Calculated properties

orthorhombic AsB4PSb2 (Pmm2), substitutional tellurium impurity at the arsenic site, 1 in 8 / HSE06 (remark: doubtful: it includes the strain energy of another functional's geometry) / substitution energy 2.2 eV
Hf2S10SnTi2, substitutional tellurium impurity at the sulfur site (next to 1 Sn and 2 Ti) in a sheet, 1 in 30 / HSE06 / substitution energy 0.8 eV
Ag2Cl6Hf, substitutional lead impurity at the silver site in a sheet, 1 in 8 / BEEF-vdW (remark: doubtful: it includes the strain energy of another functional's geometry) / substitution energy 0.3 eV
triclinic Al3As6GaIn2 (P1), substitutional zinc impurity at the aluminum site (site 2 of 3), 1 in 12 / PET-OMAD-S (machine-learned potential) / substitution energy 0.7 eV